Q: What does GLLB-SC give for cubic CsGeBr$_{3}$ in Pm$\bar{3}$m?
A: The calculated lowest direct band-gap energy E$_{dir}$ is 1.320 eV.